Simulation summary

- MgCd$_{2}$ZnTe$_{4}$ in R3m: r2SCAN meta-GGA lowest zone-center optical phonon frequency (negative if imaginary) 24.64 cm^-1
- MgSnF$_{6}$ (magnesium hexafluorostannate) in C2/m: r2SCAN meta-GGA lowest zone-center optical phonon frequency (negative if imaginary) -42.10 cm^-1, direction-averaged optical dielectric constant 1.956, static refractive index n(0) averaged over directions 1.399
- Ca$_{3}$MgN in Pm$\bar{3}$m: SOGGA lowest zone-center optical phonon frequency (negative if imaginary) 158.4 cm^-1
- C15 NbCr$_{2}$ in Fd$\bar{3}$m, uniaxial strain ∥ [001]: +0.8%: PET-OMat-S (machine-learned potential) lowest zone-center optical phonon frequency (negative if imaginary) 187.2 cm^-1
- CsGaF$_{4}$ in P4/mmm: PET-MAD-S 1.6 (machine-learned potential) lowest zone-center optical phonon frequency (negative if imaginary) 73.42 cm^-1
- Ta$_{2}$W$_{2}$Ru in I4/mmm: MACE-MPA-0 (machine-learned potential) lowest zone-center optical phonon frequency (negative if imaginary) 87.97 cm^-1
- Hg$_{2}$SeTe in I$\bar{4}$2d: DFT (PBEsol) lowest zone-center optical phonon frequency (negative if imaginary) 18.30 cm^-1
- YZrIr$_{2}$Al in I$\bar{4}$m2, uniaxial strain ∥ [001]: +2.4%: PET-OMat-S (machine-learned potential) lowest zone-center optical phonon frequency (negative if imaginary) 88.64 cm^-1
- CdHgTe$_{2}$ in R3m: MACE-MPA-0 (machine-learned potential) lowest zone-center optical phonon frequency (negative if imaginary) 21.45 cm^-1
- LaNi$_{2}$In$_{2}$B in P4/mmm: PET-OMat-S (machine-learned potential) lowest zone-center optical phonon frequency (negative if imaginary) -73.30 cm^-1
- TiTaNbAl$_{5}$ in P4/mmm: HSE06 hybrid DFT lowest zone-center optical phonon frequency (negative if imaginary) 139.8 cm^-1
- MgIn$_{2}$Te$_{4}$ (magnesium indium telluride) in P$\bar{4}$2m: BLYP lowest zone-center optical phonon frequency (negative if imaginary) 45.84 cm^-1